First-principles data

formula, system, functional, remark, result
Σ5 (310)[001] symmetric tilt CSL boundary in L1₂ Al3Sc with Al substituted by S, "substituting on the most open Al site, one solute atom per 1.06 nm²", r2SCAN meta-GGA, not checked against measurements, segregation energy from a substitutional site in bulk Al3Sc (negative if bound) -1.37 eV
S substituting for Sc at the coincidence interface of Al3Sc(111) with Ta-terminated WC-type TaN(0001), "one solute atom per 0.87 nm², matched at 1:4 surface cells, rotated by 0°, TaN strained by -1.6% and -1.6%", RPBE, "not checked against measurements; an idealized interface, with no sites tried inside the TaN", segregation energy from a substitutional site in bulk Al3Sc (negative if bound) (most stable site) -1.32 eV
Cl on the Al site at the coincidence interface between Al3Sc(111) and N-terminated TiN(111), "one solute atom per 0.87 nm², matched at 1:4 surface cells, rotated by 0°, TiN strained by -3.4% and -3.4%", DFT (PBEsol), "not checked against measurements; an idealized interface, with no sites tried inside the TiN", segregation energy from a substitutional site in bulk Al3Sc (negative if bound) (most stable site) -0.55 eV
S_Al at the Al3Sc(111)//Ru(0001) CSL interface, "substituting for Al 1.4 Å from the interface plane, one solute atom per 0.87 nm², matched at 3:13 surface cells, rotated by 16.1°, Ru strained by 2.7% and 2.7%", r2SCAN meta-GGA, "not checked against measurements; an idealized interface, with no sites tried inside the Ru; the two sides sheared, so it depends on the coverage", segregation energy from a substitutional site in bulk Al3Sc (negative if bound) -0.90 eV
Si_Al at the Al3Sc(111)//Ti(0001) CSL interface, "substituting for Al 3.6 Å from the interface plane, one solute atom per 0.87 nm², matched at 1:4 surface cells, rotated by 0°, Ti strained by -1.6% and -1.6%", r2SCAN meta-GGA, "not checked against measurements; an idealized interface, with no sites tried inside the Ti; a lower structure may exist; a lower, rearranged form isn't counted", segregation energy from a substitutional site in bulk Al3Sc (negative if bound) -0.11 eV
S substituting for Sc at the coincidence interface of Al3Sc(111) with O-terminated α-quartz SiO2(0001), "one solute atom per 0.87 nm², matched at 3:4 surface cells, rotated by 30°, SiO2 strained by 1.7% and 1.7%", RPBE, "not checked against measurements; an idealized interface, with no sites tried inside the SiO2; the partner has distorted; a lower structure may exist; the solute relaxes over 1 Å off that site", segregation energy from a substitutional site in bulk Al3Sc (negative if bound) (most stable site) -2.96 eV